| Formula | Case | Functional | Remark | O K-edge XANES onset shift (same atom, with defect minus without) [eV] | Centre-of-gravity shift of the O K-edge absorption spectrum with respect to the same atom in the defect-free cell [eV] |
|---|---|---|---|---|---|
| amorphous In-Ga-Zn oxide (In:Ga:Zn = 10:1:1) | O atom (of a hydroxyl; neighbours In at 2.10 Å (which has 6 O), In at 2.20 Å (6 O), In at 2.27 Å (6 O); H at 1.037 Å; 1.04 Å from the defect) at interstitial H (charge +1; as a hydroxyl; nearest metals In at 2.5 Å, In at 2.6 Å, In at 2.8 Å, In at 2.9 Å and In at 2.9 Å) | r²SCAN with a full core hole | such values missed their lab check; a learned potential made the glass; the structure isn't a minimum in HSE06; includes a lasting rearrangement of the glass | 1.07 | 0.84 |
| amorphous InGaZnO4 of low density (5.53 g/cm³) | O atom (neighbours Ga at 1.89 Å (which has 4 O), Ga at 1.90 Å (4 O), Ga at 1.97 Å (4 O); 3.83 Å from the defect) at an O vacancy (charge +2; the missing O was bonded to 2 In and 1 Ga; nearest metals In at 2.5 Å, Ga at 3.0 Å, In at 3.0 Å, Zn at 3.1 Å and In at 3.3 Å) | r²SCAN with a full core hole | such values missed their lab check; a learned potential made the glass | 0.72 | 0.05 |
| amorphous indium gallium zinc oxide with an atomic ratio of In:Ga:Zn = 4:1:1 | O atom (of a hydroxyl; neighbours Zn at 1.99 Å (which has 5 O), Ga at 2.07 Å (5 O), In at 2.24 Å (6 O); H at 1.025 Å; 1.03 Å from the defect) at interstitial H (charge +1; as a hydroxyl; nearest metals Zn at 2.3 Å, In at 2.6 Å, Ga at 2.7 Å, In at 2.7 Å and In at 2.9 Å) | LAK with a full core hole on r²SCAN geometries | such values missed their lab check; a learned potential made the glass; includes a lasting rearrangement of the glass | 1.22 | 0.78 |
| indium zinc oxide (amorphous, 1 In per 1 Zn) | O atom (neighbours In at 2.07 Å (which has 5 O), Zn at 2.12 Å (4 O), In at 2.21 Å (6 O), In at 2.55 Å (5 O); 2.93 Å from the defect) at an O vacancy (charge +2; the missing O was bonded to 3 In; nearest metals In at 1.9 Å, In at 2.1 Å, In at 2.6 Å, Zn at 2.9 Å and Zn at 3.3 Å) | r²SCAN with a full core hole | such values missed their lab check; a learned potential made the glass | -0.28 | -0.13 |
| amorphous Ga2O3 | O atom (of a hydroxyl; neighbours Ga at 1.90 Å (which has 4 O), Ga at 2.15 Å (5 O); H at 0.970 Å; 0.97 Å from the defect) at interstitial H (charge +1; as a hydroxyl; nearest metals Ga at 2.4 Å, Ga at 2.6 Å, Ga at 2.6 Å, Ga at 3.1 Å and Ga at 3.4 Å) | LAK with a full core hole on r²SCAN geometries | such values missed their lab check; a learned potential made the glass; includes a lasting rearrangement of the glass | 1.49 | 0.49 |
| amorphous In-Ga-Zn oxide (In:Ga:Zn = 1:3:2) | O atom (neighbours Ga at 1.86 Å (which has 4 O), Ga at 1.88 Å (4 O), Zn at 1.95 Å (4 O); 2.39 Å from the defect) at an O vacancy (charge 0; the missing O was bonded to 2 In, 1 Ga and 1 Zn; nearest metals In at 1.8 Å, In at 1.9 Å, Ga at 2.2 Å, Zn at 2.5 Å and Ga at 3.6 Å) | r²SCAN with a full core hole | such values missed their lab check; a learned potential made the glass | 0.32 | 0.04 |
| amorphous indium gallium zinc oxide with an atomic ratio of In:Ga:Zn = 5:1:3 | O atom (neighbours Zn at 2.01 Å (which has 4 O), In at 2.11 Å (5 O), In at 2.17 Å (7 O), In at 2.30 Å (6 O); 2.51 Å from the defect) at an O vacancy (charge +2; the missing O was bonded to 2 In and 1 Zn; nearest metals Zn at 2.0 Å, In at 2.4 Å, In at 2.5 Å, In at 3.4 Å and In at 3.5 Å) | LAK with a full core hole on r²SCAN geometries | such values missed their lab check; a learned potential made the glass | 0.00 | -0.13 |
| amorphous In-Ga-Zn oxide (In:Ga:Zn = 5:1:6) | O atom (neighbours Zn at 2.00 Å (which has 3 O), In at 2.09 Å (5 O), Zn at 2.17 Å (5 O), Zn at 2.19 Å (4 O); 2.9 Å from the defect) at an O vacancy (charge 0; the missing O was bonded to 2 In and 2 Zn; nearest metals In at 1.6 Å, Zn at 1.8 Å, Zn at 2.1 Å, In at 2.3 Å and Ga at 3.7 Å) | LAK with a full core hole on r²SCAN geometries | such values missed their lab check; a learned potential made the glass | -0.46 | 0.11 |
| amorphous indium gallium zinc oxide with an atomic ratio of In:Ga:Zn = 4:2:3 | O atom (neighbours Ga at 1.82 Å (which has 4 O), Zn at 2.04 Å (3 O), In at 2.10 Å (5 O); 2.38 Å from the defect) at an O vacancy (charge +2; the missing O was bonded to 2 In, 1 Ga and 1 Zn; nearest metals Zn at 1.8 Å, Ga at 2.5 Å, In at 2.6 Å, In at 2.7 Å and Zn at 3.5 Å) | r²SCAN with half a core hole | such values missed their lab check; a learned potential made the glass; the structure isn't a minimum in HSE06 | 0.66 | 0.22 |
| amorphous indium gallium zinc oxide with an atomic ratio of In:Ga:Zn = 1:1:2 | O atom (of a hydroxyl; neighbours Ga at 1.91 Å (which has 4 O), Zn at 2.00 Å (4 O); H at 0.968 Å; 0.97 Å from the defect) at interstitial H (charge +1; as a hydroxyl; nearest metals Ga at 2.4 Å, Zn at 2.5 Å, Ga at 3.2 Å, In at 3.3 Å and In at 3.6 Å) | r²SCAN with a full core hole | such values missed their lab check; a learned potential made the glass | 2.08 | 0.93 |
| amorphous In-Ga-Zn oxide (In:Ga:Zn = 1:3:6) | O atom (neighbours Ga at 1.85 Å (which has 4 O), Ga at 1.85 Å (4 O), Zn at 2.02 Å (3 O); 3.46 Å from the defect) at an O vacancy (charge 0; the missing O was bonded to 1 Ga and 2 Zn; nearest metals Ga at 1.5 Å, Zn at 1.6 Å, Zn at 2.6 Å, Ga at 2.9 Å and Zn at 3.7 Å) | r²SCAN with half a core hole | such values missed their lab check; a learned potential made the glass; includes a lasting rearrangement of the glass | -0.75 | 0.12 |
| amorphous In-Ga-Zn oxide (In:Ga:Zn = 3:1:1) | O atom (of a hydroxyl; neighbours In at 2.28 Å (which has 6 O), In at 2.30 Å (6 O), In at 2.31 Å (6 O); H at 0.977 Å; 0.98 Å from the defect) at interstitial H (charge +1; as a hydroxyl; nearest metals In at 2.6 Å, Zn at 2.7 Å, In at 2.7 Å, Ga at 2.7 Å and In at 2.8 Å) | r²SCAN with a full core hole | such values missed their lab check; a learned potential made the glass | 1.67 | 0.73 |
| indium gallium oxide (amorphous, 1 In per 1 Ga) | O atom (of a hydroxyl; neighbours In at 2.13 Å (which has 6 O), In at 2.16 Å (5 O), Ga at 2.28 Å (6 O); H at 0.985 Å; 0.99 Å from the defect) at interstitial H (charge +1; as a hydroxyl; nearest metals In at 2.6 Å, Ga at 2.8 Å, In at 2.8 Å, Ga at 3.0 Å and Ga at 3.0 Å) | r²SCAN with a full core hole | such values missed their lab check; a learned potential made the glass | 1.94 | 0.75 |
| amorphous indium gallium zinc oxide with an atomic ratio of In:Ga:Zn = 2:1:1 | O atom (neighbours Ga at 1.82 Å (which has 4 O), Zn at 1.88 Å (4 O), Zn at 2.01 Å (4 O), Ga at 2.22 Å (5 O); 3.53 Å from the defect) at an O vacancy (charge +2; the missing O was bonded to 2 In and 2 Zn; nearest metals Zn at 1.8 Å, Zn at 2.1 Å, In at 2.3 Å, In at 2.7 Å and Ga at 3.3 Å) | r²SCAN with a full core hole | such values missed their lab check; a learned potential made the glass; includes a lasting rearrangement of the glass | 0.26 | 0.57 |
| amorphous In-Ga-Zn oxide (In:Ga:Zn = 2:2:1) | O atom (of a hydroxyl; neighbours Ga at 1.86 Å (which has 4 O), Ga at 1.92 Å (6 O); H at 0.996 Å; 1.0 Å from the defect) at interstitial H (charge +1; as a hydroxyl; nearest metals Ga at 2.3 Å, Ga at 2.4 Å, Ga at 2.6 Å, Zn at 2.7 Å and In at 2.7 Å) | r²SCAN with a full core hole | such values missed their lab check; a learned potential made the glass | 1.69 | 1.29 |
| amorphous indium gallium zinc oxide with an atomic ratio of In:Ga:Zn = 1:1:4 | O atom (of a hydroxyl; neighbours Ga at 1.94 Å (which has 5 O), Zn at 2.03 Å (4 O); H at 0.968 Å; 0.97 Å from the defect) at interstitial H (charge +1; as a hydroxyl; nearest metals Ga at 2.5 Å, Zn at 2.5 Å, Zn at 2.6 Å, Zn at 2.7 Å and In at 2.8 Å) | r²SCAN with half a core hole | such values missed their lab check; a learned potential made the glass | 2.01 | 1.20 |
| indium gallium oxide (amorphous, 3 In per 1 Ga) | O atom (neighbours In at 2.14 Å (which has 5 O), In at 2.18 Å (6 O), In at 2.29 Å (4 O), In at 2.34 Å (6 O); 2.76 Å from the defect) at an O vacancy (charge 0; the missing O was bonded to 3 In; nearest metals In at 1.7 Å, In at 2.0 Å, In at 2.1 Å, In at 3.7 Å and In at 3.7 Å) | r²SCAN with half a core hole | such values missed their lab check; a learned potential made the glass; the structure isn't a minimum in HSE06; it may ionize in a larger cell | -0.20 | -0.13 |